First-principles data

PBEsol gives the (101) surface of Hf4MoGe3 (space group I4/mcm) (11.7 Å film) a surface energy per unit area of 2.1 J/m^2.
r2SCAN+SOC predicts that the (110) surface of Sc2HfCu (space group P4/mmm) (8.9 Å film) (remark: doubtful: it includes the strain energy of another functional's geometry) has a surface energy per unit area of 1.4 J/m^2.
MACE-MPA-0 (machine-learned potential) predicts that the (10-10) Sc3RuGa2Al3 surface (space group P-62m) (17.2 Å thick film) has a surface energy per unit area of 1.4 J/m^2.
r2SCAN+SOC gives the (100) Cd6SSe4Te surface (space group C2) (19.4 Å thick film) (remark: doubtful: it includes the strain energy of another functional's geometry) a surface energy per unit area of 0.4 J/m^2.
HSEsol predicts that the (110) RhCo2Al3 surface (space group P4/mmm) (4.1 Å thick film) (remark: doubtful: it includes the strain energy of another functional's geometry) has a surface energy per unit area of 2.1 J/m^2.
r²SCAN predicts that the (110) surface of VRh (space group P4/mmm) (9.5 Å film) has a surface energy per unit area of 2.7 J/m^2.
r²SCAN predicts that the (11-20) Mg2STe surface (space group R3m) (12.8 Å thick film) has a surface energy per unit area of 0.4 J/m^2.
r²SCAN predicts that the (100) surface of LaPdNiSb2 (space group P4/nmm) (4.6 Å film) has a surface energy per unit area of 0.8 J/m^2.
LDA predicts that the (11-20) UPt surface (space group R-3m) (8.5 Å thick film) (remark: doubtful) has a surface energy per unit area of 2.0 J/m^2.
PET-MAD-S 1.6 (machine-learned potential) predicts that the (001) TiV3 surface (space group P4/nmm) (12.5 Å thick film) has a surface energy per unit area of 1.7 J/m^2.
r2SCAN+D3(BJ)-ATM gives the (010) surface of Cd2ZnTe3 (space group Cc) (6.7 Å film) (remark: doubtful: it includes the strain energy of another functional's geometry) a surface energy per unit area of 0.4 J/m^2.
HSE06 gives the (110) surface of TiTaNb2N4 (space group P4mm) (8.6 Å film) (remark: doubtful: it includes the strain energy of another functional's geometry) a surface energy per unit area of 1.3 J/m^2.